amorphous SiO2 with 4.1 OH per nm², reaction O-H* + O-Zr(NEtMe)3* → (O)2Zr(NEtMe)2* + HNEtMe (later ligand exchange; following O-H* + Zr(NEtMe)4 → O-Zr(NEtMe)3* + HNEtMe; the grafted Zr is bonded to one O of the surface), 1.45 nm² cell / rev-vdW-DF2//r2SCAN+rVV10 (remark: r2SCAN+rVV10 missed its lab check on barriers; may be largely strain; one patch of a glass that a learned potential made) / activation barrier: 0.18 eV / activation energy of the reverse reaction starting from the adsorbed products: 0.85 eV / E_a,overall incl. desorption (largest energy increase from any state to a later one): 0.60 eV